clean ruthenium (0001) surface, tetrakis(dimethylamido)hafnium adsorbed on a full inhibitor layer of benzenethiol (bound by PhSH → C6H5S* + ½ H2; 1.9 per nm²), supercell area of 1.57 nm² by transition-state theory on rev-vdW-DF2//r2SCAN+rVV10 (remark: not checked against measurements; with estimated vibrations) → lg(k_des/s⁻¹), molecular desorption, T = 150 °C 11.8
hydroxylated (-111) surface of monoclinic HfO2 with terminal and bridging OH coverages of 2.3 and 2.3 nm⁻², respectively, reaction Ru(tmm)(CO)3 → RuC7H6O3* (in which the surface's O-H bond parts; Ru(tmm)(CO)3 = tricarbonyl(trimethylenemethane)ruthenium) at a full inhibitor layer of (dimethylamino)trimethylsilane (bound by SiMe3(NMe2) + H* → SiC3H9* + C2H7N; 3.1 per nm²), in-plane cell area 1.31 nm², pressure of the gas 10 Pa by transition-state theory on HSE06-D3(BJ)//r2SCAN+rVV10 (remark: not checked against measurements; a higher saddle may lie on the way; other bonds change too; with estimated vibrations) → log10(k_rev/s⁻¹) at 250 °C 9.9
bare W(110), reaction WF6 → WF5* + F*, 1.13 nm² cell, gas at 10 Pa by transition-state theory on rev-vdW-DF2//r2SCAN+rVV10 (remark: this method missed its lab check on sticking probabilities; a lower, reacted state exists) → base-10 logarithm of the per-site net rate in s⁻¹ at 150 °C, assuming no competing reactions 4.2, base-10 logarithm of the per-site net rate in s⁻¹ at 250 °C, assuming no competing reactions 4.1, base-10 logarithm of the per-site net rate in s⁻¹ at 350 °C, assuming no competing reactions 4.1, base-10 logarithm of the per-site net rate in s⁻¹ at 450 °C, assuming no competing reactions 4.1
clean TiN(100) surface, trimethylindium adsorbed on a full inhibitor layer of butanethiol (bound by BuSH → C4H9S* + ½ H2; 5.6 per nm²), supercell area of 1.78 nm² by r2SCAN+rVV10 (remark: not checked against measurements; its electronic state is in doubt; the reference layer relaxed to a lower form) → non-dissociative adsorption energy (negative if bound) -0.42 eV
amorphous Si3N4 with 4.3 NH2 and 4.3 NH per nm², carrying the product of RuCpEt(CO)2 → RuC9H10O2* (with new covalent bonds), reaction Ru(C5H5)Et(CO)2* + H2 → RuHEt(CO)2* + CpH, 1.16 nm² cell, gas at 10 Pa by transition-state theory on rev-vdW-DF2//r2SCAN+rVV10 (remark: not checked against measurements; its edge-sharing tetrahedra may be unusually reactive; one patch of a glass that a learned potential made; the reference surface relaxed to a lower form; the slab has a lower form) → Arrhenius activation energy referenced to the adsorbed state at 250 °C 1.70 eV, log k (base 10, k in s⁻¹) for the surface reaction from the adsorbed state at 250 °C -5.1, log10(k_rev/s⁻¹) at 250 °C 9.7, EA (Arrhenius) for volatile product desorption at 250 °C 0.59 eV, common logarithm of k_des in s⁻¹ for the volatile product at 250 °C 11.8, base-10 logarithm of the reactive sticking coefficient, 250 °C -18.2
α-cristobalite SiO2(101) with 4.9 single silanols per nm², bis(cyclopentadienyl)ruthenium adsorbed, 1.63 nm² cell by transition-state theory on HSE06-D3(BJ)//r2SCAN+rVV10 (remark: not checked against measurements) → kB T² d ln k_des/dT for molecular desorption at 250 °C 0.76 eV, lg(k_des/s⁻¹), molecular desorption, T = 150 °C 7.4, lg(k_des/s⁻¹), molecular desorption, T = 250 °C 9.2, lg(k_des/s⁻¹), molecular desorption, T = 350 °C 10.3, lg(k_des/s⁻¹), molecular desorption, T = 450 °C 11.2
clean copper (111) surface, reaction Hf(MeCp)2Me2 → C14H19Hf* + H* (by C-H scission; Hf(MeCp)2Me2 = dimethylbis(methylcyclopentadienyl)hafnium) at a full inhibitor layer of butanethiol (bound by BuSH → C4H9S* + ½ H2; 6.1 per nm²), less one molecule per cell,, in-plane cell area 1.48 nm², pressure of the gas 10 Pa by transition-state theory on optB88-vdW//r2SCAN+rVV10 (remark: not checked against measurements; a product has no bond to the surface, and might desorb; an unconfirmed saddle; assumes that the H is carried off; with estimated vibrations) → base-10 logarithm of the per-site net rate in s⁻¹ at 150 °C, assuming no competing reactions -25.8, base-10 logarithm of the per-site net rate in s⁻¹ at 250 °C, assuming no competing reactions -21.0, base-10 logarithm of the per-site net rate in s⁻¹ at 350 °C, assuming no competing reactions -17.7
Mo(110)-(2×1)-O (0.5 ML, threefold hollow sites), reaction MoO2Cl2 → MoO2Cl* + Cl* at a full inhibitor layer of butanethiol (bound by BuSH → C4H9S* + ½ H2; 5.0 per nm²), in-plane cell area 1.82 nm², pressure of the gas 10 Pa by transition-state theory on r2SCAN+rVV10 (remark: not checked against measurements; from a constrained structure, not a true saddle; the inhibitors move aside, over an unknown barrier; the top may be a constrained point on the way into the layer; with estimated vibrations) → log10 A (s⁻¹), reaction from the adsorbed state, 400 °C 12.2, log k (base 10, k in s⁻¹) for the surface reaction from the adsorbed state at 400 °C 4.7